Computed values

Calculations on HgNaCsF6 in P312, #149 with vdW-DF3-opt2 yield a density of states within about 0.2 eV of the Fermi level of 1.200 states/eV per atom.
With GGA-PBEsol, we obtain for the (110) surface of La8Ag2Al in C2/m (9.8 Å film) a surface energy of 0.96 J/m2.
Calculations on Cd substituting for Al in Sr3Al2Si2 in C2/m (1 in 10) with r²SCAN+SOC (remark: doubtful: it includes the strain energy of another functional's geometry) yield a substitution energy of 0.24 eV.
With r²SCAN+D3(BJ), we obtain for BiTe2Cl4 in P-1 a calculated band gap of 1.29 eV.